First-principles data

Calculations on B₂NbNi in Pnma, orthorhombic with r²SCAN yield a crystallographic density D_x of 7.52 g cm⁻³, an energy above the convex hull of competing phases of -34 meV/atom, a cohesive energy E_c of 6.54 eV/atom and a DOS at the Fermi level of 0.23 per eV per atom.
With r2SCAN+rVV10, we obtain for the (0001) face of Ba₃O₄Zn in R-3c, rhombohedral a surface energy γ of 0.7 J/m2.